C3H20N4O10 in No. 42 by HSE06+D3(BJ) -> CBM effective mass 0.64 m_e
Ba2O6RuZn in No. 139, in the Sr2RuZnO6 lattice by PBEsol+SOC -> electronic DOS in a window of about ±0.2 eV centered on the Fermi energy 0.524 states/eV per atom, maximum site-projected spin moment 1.138 Bohr magnetons, magnitude of the largest atomic orbital magnetic moment 0.044 Bohr magnetons
AuCuPd4Sn2 in No. 47, (001) in-plane biaxial strain of -3% by hybrid DFT (HSE06) -> electronic DOS in a window of about ±0.2 eV centered on the Fermi energy 0.411 states/eV per atom, elastic strain energy 18.46 meV per atom, mean in-plane normal stress in the tension-positive convention -6.538 GPa
Lu5SSe4 in No. 139, ε_biax = -3% in the (001) plane, all other strains zero by PET-MAD-S 1.6 (machine-learned potential) -> elastic strain energy 32.35 meV per atom, mean in-plane normal stress in the tension-positive convention -8.654 GPa
BiCl6MnRb in No. 149 by hybrid DFT (HSE06) -> total magnetic moment per atom 0.56 Bohr magnetons per atom
O4PtSi2 in No. 14 by r²SCAN+rVV10 -> volume per atom 10.5 A^3/atom
BGaIr2 in No. 63 by PET-OMat-S (machine-learned potential) (remark: without LO-TO splitting) -> highest Γ-point phonon frequency 628 cm⁻¹
Y2Co5Sb2 in P4/mmm by PET-OMat-S (machine-learned potential) -> volume per atom 17.2 A^3/atom